Computed values

alpha-Al2O3 (space group R-3c), Os on Al's site, net spin 2 μB at charge +3 and 3 μB at charge +2; HISS (remark: such values missed their lab check); emission FWHM at 0 K for electron capture in charge state +3: 0.77 eV
wz-AlN:Mg,Si with 4.17% Mg and 4.17% Si as percentages of all cation sites, stress-free, Al₄₄Mg₂Si₂N₄₈ SQS supercell, one configuration; r2SCAN meta-GGA; low-frequency dielectric constant for E ⊥ c, clamped cell: 7.83; static dielectric constant along c at fixed strain: 9.21
Sc-doped wurtzite GaN with Sc on 41.7% of cation sites, (0001)-oriented film at +2% biaxial strain, single Ga₂₈Sc₂₀N₄₈ special quasirandom structure; r2SCAN meta-GGA (remark: not checked against measurements); electromechanical coupling coefficient k_t²: 25.2 %
alpha-germanium monotelluride (space group R3m), germanium-site rhenium, each chemical potential set to the energy per atom of the pure element; HSE06 hybrid DFT (remark: a hybrid suits this metal reservoir poorly; not checked against measurements); energy of defect formation with the Fermi level at the gap centre: 2.44 eV; defect charge state q (E_F at midgap): 0.00 e; E_f(q = +2, E_F = E_VBM): 1.92 eV; E_f(q = +1, E_F = E_VBM): 2.10 eV; E_f(q = 0, E_F = E_VBM): 2.44 eV; E_f(q = -1, E_F = E_VBM): 3.01 eV
adsorbed AlH(CH₃)₂ on Al/Co-terminated CoAl(110); RPBE//rev-vdW-DF2 (remark: the same calculation in rev-vdW-DF2 missed its lab check on binding energies; some starts fell apart, so it may be short-lived); adsorption Gibbs free energy ΔG_ads(T, p) at T = 200 °C and p = 10 Pa, harmonic approximation: -0.55 eV; adsorption Gibbs free energy ΔG_ads(T, p) at T = 300 °C and p = 10 Pa, harmonic approximation: -0.30 eV; adsorption Gibbs free energy ΔG_ads(T, p) at T = 400 °C and p = 10 Pa, harmonic approximation: -0.05 eV
amorphous Si3N4 with 4.3 NH2 and 4.3 NH per nm², Hf(NO3)4 adsorbed on a full inhibitor layer of acetic acid (bound by AcOH + NH2* → C2H3O2* + NH3; 4.3 per nm²), 1.16 nm² cell, gas at 10 Pa; transition-state theory on HSE06-D3(BJ)//r²SCAN+rVV10 (remark: not checked against measurements; one patch of a glass that a learned potential made; the slab has a lower form; with estimated vibrations); log₁₀ of the equilibrium fractional surface coverage of the undissociated molecule at 250 °C, reactions excluded: -6.0
tantalum mononitride (space group P6̄m2), ruthenium diffusion via vacancies, occupying the Ta lattice site, associated with a missing Ta atom; HSE06 on r²SCAN geometries (remark: not checked against measurements; a hybrid on so coarse a k-mesh is unreliable in a metal; activation energies built on it missed their lab check); migration barrier within the (001) plane: 3.51 eV
amorphous InGaZnO4 of low density (5.53 g/cm³), Zn atom (bonded to 4 O; 3.45 Å from the defect) at interstitial H (charge -1; as H on metal; nearest metals In at 1.9 Å, In at 2.0 Å, Zn at 2.2 Å, Ga at 3.2 Å and Zn at 3.3 Å); r2SCAN meta-GGA (remark: not checked against measurements; a learned potential made the glass; usually not the lowest form at this charge; without the cell's charged background, about 0.2 eV higher per unit of positive charge; with the core hole its sign may differ); initial-state chemical shift of the Zn 1s binding energy from its mean in the defect-free film: 0.02 eV; Zn 1s binding energy shift without final-state effects, relative to the same atom in the absence of the defect: -0.06 eV
interstitial H in amorphous In-Zn oxide (In:Zn = 1:1), charge +1, as a hydroxyl whose O is bonded to In at 2.13 Å, In at 2.24 Å, with the next O 2.12 Å from H; r2SCAN meta-GGA (remark: a learned potential made the glass; this method's wavenumbers just missed their lab check); harmonic O-H stretching frequency: 3580 1/cm; bond length d(O-H): 0.975 angstrom; Bader charge of H: 0.60 e
bare NiSi(010), in the setting Pnma, whose b is the shortest axis, Se atom (bonded to Si and 2 Ni of the surface) of reacted H2Se (split into Se (on Ni and Si) and 2 × H (on Si)), coverage 0.89 per nm²; PBEsol ΔSCF on r²SCAN+rVV10 geometries (remark: not checked against measurements; the thin slab distorts; the surface is metastable, as it has a lower form; other products may be lower); Se 3d5/2 CLS relative to Se coordinated to 2 H in an isolated H₂Se molecule, with the pre-adsorption surface work function added: -3.85 eV
the gas-phase dissociation V(NEtMe)3 → V(NEtMe)2 + NEtMe; r²SCAN-D4//ωB97X-D3(BJ) (remark: not checked against measurements); 0 K bond dissociation energy: 3.13 eV
Hf(NH)Br₂* dissociation to Hf(NH)Br* + Br* on the HfN(100) surface exposing both Hf and N; rev-vdW-DF2 (remark: the program warned about an electronic state); d_TS(Hf-Br), breaking bond: 3.49 angstrom; imaginary frequency of the transition state (magnitude, rigid slab): 46 1/cm; net Bader charge on the adsorbate in the activated complex: -1.08 e; ZPE difference between transition state and initial state: 0.00 eV
zinc-blende gallium(III) phosphide (space group F4̄3m), ruthenium interstitial; HSE06 hybrid DFT (remark: a lower state may be missing; this method missed its lab check on levels); emission FWHM at room temperature for electron capture in charge state +1: 0.25 eV
BHCl on Mo(321); optB88-vdW//rev-vdW-DF2 (remark: the same calculation in rev-vdW-DF2 missed its lab check; some starts fell apart, so it may be short-lived); ΔE_f (vs. BH₃(g), HCl(g), H₂(g)): -3.00 eV
SiH₂Cl₂ adsorbed on Si(111) with monolayer CH₃ termination of the top Si atoms, molecular adsorbate, areal density 0.87 nm⁻²; r²SCAN+rVV10; closest nonbonded contact between adsorbate Cl and surface H: 3.09 angstrom; largest Δd(Si-Cl) on adsorption: 0.002 angstrom; largest Δd(Si-H) on adsorption: -0.001 angstrom
the gas-phase reaction InH2(OEt) → InH + EtOH; transition-state theory on ωB97M(2)//PBE0-D3(BJ) (remark: not checked against measurements); log10[k∞(200 °C)/s⁻¹]: -7.5; log10[k∞(300 °C)/s⁻¹]: -3.9; log10[k∞(400 °C)/s⁻¹]: -1.3
hydroxylated monoclinic HfO₂ (1̄11) facet with 2.3 terminal OH and 2.3 μ-OH groups per nm², N atom (in C8H25N4Sn; bonded to 2 C and Sn, and to Hf of the surface; one of 2 alike) of reacted Sn(NMe2)4 (turned into C8H25N4Sn (with H from the slab, on Hf and O)), adsorbed at an areal density of 0.76/nm²; r²SCAN ΔSCF on r²SCAN+rVV10 geometries (remark: not checked against measurements; other products may be lower); N 1s core-level shift relative to N bonded to 2 C and Sn in gas-phase Sn(NMe2)4: -0.02 eV; N 1s core-level shift in the initial-state approximation, referenced to N bonded to 2 C and Sn in gaseous tetrakis(dimethylamino)tin: 1.26 eV; final-state (screening) part of the N 1s shift (relative to N bonded to 2 C and Sn in gaseous Sn(NMe2)4): -1.28 eV
amorphous Ta₂O₅ surface with an OH density of 4.7 nm⁻², tetrakis(dimethylamido)hafnium adsorbed on a full inhibitor layer of ethanol (bound by EtOH + OH* → C2H5O* + H2O; 4.7 per nm²), supercell area 1.27 nm², p_gas = 10 Pa; transition-state theory on HSE06-D3(BJ)//r²SCAN+rVV10 (remark: not checked against measurements; one patch of a glass that a learned potential made; the slab has a lower form; with estimated vibrations); log₁₀ of the equilibrium fractional surface coverage of the undissociated molecule at 250 °C, reactions excluded: -9.9
amorphous MoO₃ with 4.1 × 10¹⁴ OH/cm² (model of Mo native oxide), reaction Hf(MeCp)2Me(OMe) → Hf(MeCp)2(OMe)* + Me* (Hf(MeCp)2Me(OMe) = methoxo(methyl)bis(methylcyclopentadienyl)hafnium), 1.46 nm² periodic slab model; HSE06-D3(BJ)//r²SCAN+rVV10 (remark: not checked against measurements; one patch of a glass that a learned potential made); reaction energy from the separated reactants to the adsorbed products: -2.20 eV
Si(001)-2×1 with H background coverage around the reaction site and one C surface atom at the nearest like site not bonded to that site, reaction Ge2H6(g) → GeH3* + GeH3* (dissociative adsorption) at the two atoms of one dimer (bare Si and bare Si), 2.36 nm² simulation cell; HSE06-D3(BJ)//r²SCAN+rVV10 with a ωB97M-V cluster correction (remark: r2SCAN+rVV10 missed its lab check on barriers; a lower path may exist; other bonds change too; the product isn't quite the equation's); reverse barrier: 1.76 eV
OH-terminated a-WO₃ (4.1 OH/nm²) as a model for tungsten native oxide, reaction O-H* + hexyne → O-(hexyne·H)* (hexyne = 3-hexyne), supercell area 1.46 nm², p_gas = 10 Pa; transition-state theory on r²SCAN+rVV10 (remark: this method missed its lab check on sticking probabilities; one patch of a glass that a learned potential made); activation energy for reaction out of the adsorbed state from the Arrhenius equation at 250 °C: 0.93 eV; log10 of the forward prefactor in s⁻¹ at 250 °C, with the adsorbed state as the initial state: 12.2; lg(k/s⁻¹) for the reaction starting from the adsorbed state, 250 °C: 3.2; common logarithm of the rate coefficient for the reverse process (per second) at 250 °C: -3.3; log10(forward TOF / s⁻¹) at 250 °C, without the back reaction: -1.6
gas-phase reaction CoCp2 + NH3 → CoCp(NH2) + CpH; transition-state theory on PBE0-D3(BJ) (remark: not checked against measurements; a ground state's spin is unsure; the products need a change of spin; the barrier from the reactants' complex may be much higher); base-10 logarithm of the per-molecule reaction rate in s⁻¹ at 200 °C and p(co-reactant) = 100 Pa: -11.4; base-10 logarithm of the per-molecule reaction rate in s⁻¹ at 300 °C and p(co-reactant) = 100 Pa: -9.0; base-10 logarithm of the per-molecule reaction rate in s⁻¹ at 400 °C and p(co-reactant) = 100 Pa: -7.2
loss of PH₃⁺ from gaseous Ru(CO)(PH₃)⁺ to leave neutral Ru(CO); ωB97M-V//ωB97X-D3(BJ) (remark: not checked against measurements); reaction energy for dissociation at 0 K: 4.57 eV
a-HfO₂/a-SiO₂ capacitor with TiN(001) top and bottom electrodes and an extra 1.7 O atoms per nm², added Al atom (bonded to 1 O at 1.86 Å and 5 N at 2.02 to 2.10 Å; in the electrode's outer plane against the amorphous HfO2) at Al on Ti's site (in the electrode's outer plane against the amorphous HfO2) in a stack; r2SCAN meta-GGA (remark: one small model of the interface); aluminum net charge from Bader partitioning of the ground-state density: 2.55 e